Simulation summary

crystal	system	theory	remark	result
2H-WS2 (P63/mmc) with Cl on 1% of the S sites (3.7×10²⁰ cm⁻³)	bulk layered crystal, periodic array of neutral dopants, at the undoped r2SCAN+rVV10 lattice, site symmetry m, no spin-orbit coupling	TASK on r2SCAN+rVV10 geometries	not checked against measurements; another form is close in energy, and other methods may prefer it	shift ΔE of the lowest CBM-derived majority-spin level upon doping -0.040 eV; majority-spin spectral weight of the lowest CBM sublevel 75 %; 2nd-lowest majority-spin CBM sublevel shift (doped minus undoped) 0.026 eV; majority-spin weight of the second-lowest level split from the CBM 10 %
2H polytype of MoTe$_{2}$ (P63/mmc) with fluorine replacing 6.25% of the tellurium (1.6×10²¹ dopant atoms per cm³)	bulk layered crystal, periodic neutral dopants, undoped r2SCAN+rVV10 lattice, site symmetry 3m, no SOC	r2SCAN on r2SCAN+rVV10 geometries	not checked against measurements; another form is close in energy, and other methods may prefer it	shift ΔE of the lowest CBM-derived majority-spin level upon doping -1.199 eV; majority-spin spectral weight of the lowest CBM sublevel 11 %; 2nd-lowest majority-spin CBM sublevel shift (doped minus undoped) 0.166 eV; majority-spin weight of the second-lowest level split from the CBM 51 %; ΔE on doping of the third-lowest level into which the CB edge splits, majority spin 0.432 eV; third-lowest split CB-edge level spectral weight, majority spin 13 %
2H-MoS$_{2}$ (P63/mmc) substitutionally doped with hafnium to 7.7×10²⁰ cm⁻³ (4.17% of the molybdenum sites)	bulk layered material, ordered neutral dopants, lattice constants fixed at pristine r2SCAN+rVV10 values, SOC neglected	r2SCAN on r2SCAN+rVV10 geometries	not checked against measurements; its carriers just fill a band of the ordered array, and might be free in a random alloy	energy of the lowest split conduction-band-edge level in the doped crystal relative to the undoped edge 0.010 eV; spectral weight of the lowest sublevel of the split CBM 59 %; ΔE of the second-lowest split CBM level (doped minus undoped) 0.091 eV; spectral weight of the second-lowest level of the split conduction band edge 35 %
Pb-doped InP (F-43m, 6.25% of In sites substituted, 1.2×10²¹ cm⁻³)	ordered neutral dopants, r2SCAN+rVV10 lattice parameters of the pristine host, spin-orbit coupling neglected	TASK on r2SCAN geometries	not checked against measurements; its carriers are neither clearly free nor bound; the conduction band edge is ill-defined	doping-induced shift of the lowest level of the split conduction band edge (minority spin) -0.573 eV; spectral weight of the lowest minority-spin CBM-derived level 52 %; doping-induced conduction-band-edge shift ΔE$_{c}$ for the second-lowest split component (minority spin) 0.360 eV; spectral weight of the 2nd-lowest sublevel of the split CB edge for minority spin 46 %
2H-WSe$_{2}$ (P63/mmc) substitutionally doped with rhenium to 3.2×10²⁰ cm⁻³ (2% of the tungsten sites)	layered bulk, q = 0 dopants in a periodic supercell, cell fixed at the host r2SCAN+rVV10 lattice, dopant site mm2, spin-orbit coupling not included	r2SCAN on r2SCAN+rVV10 geometries	not checked against measurements; another form is close in energy, and other methods may prefer it	shift ΔE of the lowest CBM-derived majority-spin level upon doping -0.365 eV; majority-spin spectral weight of the lowest CBM sublevel 13 %; 2nd-lowest majority-spin CBM sublevel shift (doped minus undoped) 0.011 eV; majority-spin weight of the second-lowest level split from the CBM 64 %; ΔE on doping of the third-lowest level into which the CB edge splits, majority spin 0.072 eV; third-lowest split CB-edge level spectral weight, majority spin 17 %
cubic BN (F-43m) with C on 6.25% of the B sites (5.3×10²¹ cm⁻³)	periodic array of neutral dopants, at the undoped r2SCAN lattice, site symmetry 3m, no spin-orbit coupling	HSE06 on r2SCAN geometries	not checked against measurements; the conduction band edge is ill-defined	shift ΔE of the lowest CBM-derived majority-spin level upon doping -2.786 eV; majority-spin spectral weight of the lowest CBM sublevel 14 %; 2nd-lowest majority-spin CBM sublevel shift (doped minus undoped) 0.062 eV; majority-spin weight of the second-lowest level split from the CBM 66 %; ΔE on doping of the third-lowest level into which the CB edge splits, majority spin 0.942 eV; third-lowest split CB-edge level spectral weight, majority spin 17 %
O-doped GaP (F-43m, 6.25% of P sites substituted, 1.5×10²¹ cm⁻³)	neutral dopants arranged periodically, fixed undoped r2SCAN cell, without spin-orbit interaction	LAK on r2SCAN geometries	not checked against measurements	energy of the lowest split conduction-band-edge level in the doped crystal relative to the undoped edge -0.894 eV; spectral weight of the lowest sublevel of the split CBM 9 %; ΔE of the second-lowest split CBM level (doped minus undoped) 0.102 eV; spectral weight of the second-lowest level of the split conduction band edge 86 %